Computed values

Within r²SCAN, an In atom (bonded to 6 O; 3.07 Å from the defect) at interstitial H (charge +1; as a hydroxyl; nearest metals In at 2.6 Å, Zn at 2.7 Å, In at 2.8 Å, Ga at 3.0 Å and In at 3.1 Å) in low-density a-InGaZnO<sub>4</sub> (ρ = 5.53 g/cm³) (remark: such values missed their lab check, which had only other elements; a learned potential made the glass) is found to have a quadrupole coupling C_Q of ¹¹⁵In of -151 MHz and a field-gradient asymmetry η of 0.17.